Simulation summary

crystal & space group & case & theory & remark & result \\
\hline
SrCd$_{4}$ & I4/mmm & - & r²SCAN & - & lowest Γ-point phonon frequency excluding acoustic modes (imaginary reported as negative) 50.37 1/cm \\
InGaSe$_{2}$ & P3m1 & +1.5% shear, axes [11$\bar{2}$0] and [0001] & rVV10 & - & lowest Γ-point phonon frequency excluding acoustic modes (imaginary reported as negative) 18.63 1/cm \\
SiAsS & P$\bar{1}$ & uniaxial [100] strain of +1.2% & r2SCAN+D3(BJ) & - & lowest Γ-point phonon frequency excluding acoustic modes (imaginary reported as negative) 113.5 1/cm \\
Al$_{2}$In$_{2}$PAsSb$_{2}$ & Cm & uniaxially strained by -1.5% along [100], zero transverse strain & r²SCAN & - & lowest Γ-point phonon frequency excluding acoustic modes (imaginary reported as negative) 37.59 1/cm \\
AlLaZnIn2 & I-4m2 & - & PET-MAD-S 1.6 (machine-learned potential) & - & lowest Γ-point phonon frequency excluding acoustic modes (imaginary reported as negative) 10.62 1/cm \\
Cs2AuI & R3m & - & r²SCAN & - & lowest Γ-point phonon frequency excluding acoustic modes (imaginary reported as negative) 38.63 1/cm \\
In$_{5}$SnSb$_{3}$Te & P1 & uniaxial [010] strain of -2.4% & r²SCAN & - & lowest Γ-point phonon frequency excluding acoustic modes (imaginary reported as negative) 46.65 1/cm \\
PtRhB$_{2}$ & I$\bar{4}$m2 & at 3 gigapascals & PBEsol & - & lowest Γ-point phonon frequency excluding acoustic modes (imaginary reported as negative) 118.1 1/cm \\
Nb$_{2}$W$_{5}$ & R$\bar{3}$m & +1% biaxial strain in (0001), no Poisson relaxation & HSE06 & doubtful: differences from other cells or methods may come from unequal k-meshes, smearings or other settings & lowest Γ-point phonon frequency excluding acoustic modes (imaginary reported as negative) 142.4 1/cm \\
RbLaSSe & R3m & - & r²SCAN & - & lowest Γ-point phonon frequency excluding acoustic modes (imaginary reported as negative) 67.54 1/cm; lattice thermal conductivity (κ$_{xx}$ + κ$_{yy}$ + κ$_{zz}$)/3 at 300 K 2.681 W m-1 K-1; κ$_{L}$ perpendicular to c at 300 K 3.253 W m-1 K-1; lattice thermal conductivity κ$_{L}$ along c at 300 K 1.539 W m-1 K-1; orientation-averaged phonon thermal conductivity at 300 K for isotopically pure material 2.712 W m-1 K-1 \\
orthorhombic PdSn & - & - & r²SCAN & - & lowest Γ-point phonon frequency excluding acoustic modes (imaginary reported as negative) 63.64 1/cm \\
Heusler MnPd$_{2}$Ge & Fm$\bar{3}$m & - & HSE06 & - & lowest Γ-point phonon frequency excluding acoustic modes (imaginary reported as negative) 98.48 1/cm \\
KSbTe$_{2}$ & R$\bar{3}$m & - & PET-OMAD-S+D3(BJ) (machine-learned potential) & - & lowest Γ-point phonon frequency excluding acoustic modes (imaginary reported as negative) 77.50 1/cm \\
Cs$_{3}$RbN$_{6}$I$_{2}$ & P4 & - & PBEsol & - & lowest Γ-point phonon frequency excluding acoustic modes (imaginary reported as negative) 41.89 1/cm; mean electronic dielectric constant ε$_{∞}$ 3.061; long-wavelength index of refraction (isotropic average) 1.750; n$_{e}$ − n$_{o}$ -0.124 \\
NaLuO2 & P63/mmc & - & r²SCAN & - & lowest Γ-point phonon frequency excluding acoustic modes (imaginary reported as negative) 33.79 1/cm; mean electronic dielectric constant ε$_{∞}$ 3.417; long-wavelength index of refraction (isotropic average) 1.849; n$_{e}$ − n$_{o}$ -0.228 \\
Au$_{4}$Si & I$\bar{4}$2m & uniaxial [110] strain of -3% & r²SCAN & - & lowest Γ-point phonon frequency excluding acoustic modes (imaginary reported as negative) 28.25 1/cm \\
TiNb2Mn3 & P4/mmm & -0.5% uniaxial strain along [100] & SevenNet-l3i5 (machine-learned potential) & - & lowest Γ-point phonon frequency excluding acoustic modes (imaginary reported as negative) 80.50 1/cm \\
Hf$_{5}$Mg & P4/mmm & - & PBEsol & - & lowest Γ-point phonon frequency excluding acoustic modes (imaginary reported as negative) 46.73 1/cm \\
CdZn$_{4}$S$_{5}$ & R3m & - & Stillinger-Weber (force field) & - & lowest Γ-point phonon frequency excluding acoustic modes (imaginary reported as negative) 46.92 1/cm \\
Cd$_{4}$Se$_{3}$Te & R3m & - & PBEsol & - & lowest Γ-point phonon frequency excluding acoustic modes (imaginary reported as negative) 24.23 1/cm \\
HfV$_{4}$Mo$_{3}$ & P4/mmm & - & PET-OMat-S (machine-learned potential) & - & lowest Γ-point phonon frequency excluding acoustic modes (imaginary reported as negative) 102.9 1/cm \\
NbP$_{2}$ (niobium diphosphide) & C2/m & - & PBEsol & - & lowest Γ-point phonon frequency excluding acoustic modes (imaginary reported as negative) 165.5 1/cm \\
BaSi$_{2}$ (barium silicide) & P6/mmm & biaxial ε$_{∥}$ = -1%, (11$\bar{2}$0) plane & r²SCAN & - & lowest Γ-point phonon frequency excluding acoustic modes (imaginary reported as negative) -72.43 1/cm \\
K$_{3}$TaS$_{2}$Se$_{2}$ & Fmm2 & lattice fixed to that of Rb$_{3}$TaS$_{2}$Se$_{2}$ & PBEsol & - & lowest Γ-point phonon frequency excluding acoustic modes (imaginary reported as negative) 41.49 1/cm; mean electronic dielectric constant ε$_{∞}$ 3.788; long-wavelength index of refraction (isotropic average) 1.946 \\